(001)-oriented polar orthorhombic Hf₀.₅Zr₀.₅O₂ (space group Pca2_1) between short-circuited oxygen-terminated IrO₂(100) electrodes, 8 cation planes thick, ordered alloy, rutile IrO2 strained to fit the film, abrupt single-domain model, polarization counted from cubic fluorite, with 1/2 O removed and 1/2 F added for each outermost cation at its top interface, polarized toward the top interface, at the interface that the polarization points toward | r2SCAN+rVV10 (remark: not checked against measurements; an electrode reconstructed; the film became distorted at an interface; the film reconstructed here) | Δz_max of the film's O beyond its outermost cations 1.20 Å